r2SCAN run on Mo replacing Si at the coincidence-lattice interface between Ru(0001) and Si-terminated CoSi2(111), one solute atom per 0.86 nm², matched at 7:13 surface cells, rotated by 5.2°, Ru strained by 2% and 2% (remark: not checked against measurements; an idealized interface, with no sites tried inside the Ru; the conductor would break within itself first) finished: free-surface segregation energy from a substitutional site in bulk CoSi2, solute on the Ru fracture surface (negative if bound) = 2.31 eV
r2SCAN+rVV10 run on Sn substituting for Co at the coincidence interface of Si-terminated CoSi2(111) with two sheets of graphene, one solute atom per 1.10 nm², matched at 3:7 surface cells, rotated by 10.9°, graphene strained by 0.1% and 0.1% (remark: not checked against measurements; an idealized interface, with no sites tried inside the graphene) finished: EFS^seg, bulk CoSi2 substitutional site to CoSi2 fracture surface (negative if bound) = -3.05 eV